Simulation summary

PBEsol gives AlB2-type yttrium diboride (space group P6/mmm, no. 191) (relaxed using the r2SCAN functional) a ρ₀λ product along a (constant mean free path approximation) of 10.3 ×10⁻¹⁶ Ω m², a ρ₀λ product along c (constant mean free path approximation) of 14.3 ×10⁻¹⁶ Ω m² and a ratio λ/⟨σ⟩ of mean free path to direction-averaged conductivity (constant λ) of 11.4 ×10⁻¹⁶ Ω m².

PBEsol predicts that Be₅Zr (space group P6/mmm, no. 191) (relaxed using the r2SCAN functional) has a ρ₀λ product along a (constant mean free path approximation) of 19.8 ×10⁻¹⁶ Ω m², a ρ₀λ product along c (constant mean free path approximation) of 20.1 ×10⁻¹⁶ Ω m² and a ratio λ/⟨σ⟩ of mean free path to direction-averaged conductivity (constant λ) of 19.9 ×10⁻¹⁶ Ω m².

r2SCAN + spin-orbit coupling predicts that BePd₃ (space group Cmcm, no. 63) (crystal structure from r2SCAN, cell edges a, c, b in order of increasing length) has a ρ₀λ product along a (constant mean free path approximation) of 9.49 ×10⁻¹⁶ Ω m², a (ρ₀λ)_b, constant mean free path of 12.9 ×10⁻¹⁶ Ω m², a ρ₀λ product along c (constant mean free path approximation) of 15.2 ×10⁻¹⁶ Ω m² and a ratio λ/⟨σ⟩ of mean free path to direction-averaged conductivity (constant λ) of 12.1 ×10⁻¹⁶ Ω m².

LAK predicts that SeTa₂ (space group P4/nmm, no. 129) (relaxed using the r2SCAN functional) (remark: without dispersion, so weakly bound layers or chains may lie too far apart) has a ρ₀λ product along a (constant mean free path approximation) of 17.8 ×10⁻¹⁶ Ω m², a ρ₀λ product along c (constant mean free path approximation) of 41.4 ×10⁻¹⁶ Ω m² and a ratio λ/⟨σ⟩ of mean free path to direction-averaged conductivity (constant λ) of 22.0 ×10⁻¹⁶ Ω m².

HSE06 gives LiS₂Sn (space group R3̄m, no. 166) (relaxed using the r2SCAN functional) (remark: the lattice has imaginary phonons at 295 K in one or more functionals) a ρ₀λ product along a (constant mean free path approximation) of 19.3 ×10⁻¹⁶ Ω m², a ρ₀λ product along c (constant mean free path approximation) of 24.4 ×10⁻¹⁶ Ω m² and a ratio λ/⟨σ⟩ of mean free path to direction-averaged conductivity (constant λ) of 20.7 ×10⁻¹⁶ Ω m².

HSE06 predicts that L12 GaPt₃ (relaxed using the r2SCAN functional) (remark: the lattice has imaginary phonons at 295 K in one or more functionals) has a ρ₀λ product (constant mean free path approximation) of 11.5 ×10⁻¹⁶ Ω m².

LAK gives CsCl-type AgLa (relaxed using the r2SCAN functional) (remark: the lattice has imaginary phonons at 295 K in one or more functionals) a ρ₀λ product (constant mean free path approximation) of 11.8 ×10⁻¹⁶ Ω m².

LAK gives GaPtZr (space group P6̄2c, no. 190) (relaxed using the r2SCAN functional) a ρ₀λ product along a (constant mean free path approximation) of 87.1 ×10⁻¹⁶ Ω m², a ρ₀λ product along c (constant mean free path approximation) of 18.8 ×10⁻¹⁶ Ω m² and a ratio λ/⟨σ⟩ of mean free path to direction-averaged conductivity (constant λ) of 39.4 ×10⁻¹⁶ Ω m².